compound & space group & theory & result \\
\hline
sodium strontium neptunium telluride NaSr$_2$NpTe$_4$ & P2/m, #10 & HSE06 & calculated minimum direct energy gap 1.55 eV \\
La2SiO4I2 & P-1 & HSE06 & calculated minimum direct energy gap 4.56 eV; calculated energy gap including spin-orbit interaction 4.33 eV; calculated minimum vertical band gap in the presence of SOC 4.33 eV \\
Fe(C$_4$H$_4$N$_8$)(SCN)$_2$·2H$_2$O & P$\bar{1}$, #2 & HSE06 & calculated minimum direct energy gap 1.90 eV; calculated energy gap including spin-orbit interaction 1.84 eV \\
potassium calcium tin telluride K$_2$CaSnTe$_4$ & I$\bar{4}$2m, #121 & HSE06 & calculated minimum direct energy gap 1.76 eV; calculated energy gap including spin-orbit interaction 1.66 eV; calculated minimum vertical band gap in the presence of SOC 1.70 eV \\